Crystal & Symmetry & Method & Bulk modulus [GPa] \\
\hline
MnCo2Ga4 & P4/mmm & r²SCAN & 110 \\